{"compound": "tin atom replacing iridium at the Σ3 [1-10](112) symmetric tilt grain boundary in IrAl of CsCl type", "system": "replacing Ir at the most compressed boundary site, coverage of one solute atom per 0.88 nm²", "method": "DFT (r2SCAN)", "remark": "not checked against measurements", "segregation energy relative to a substitutional site in bulk IrAl (negative = favorable segregation) [eV]": -0.43}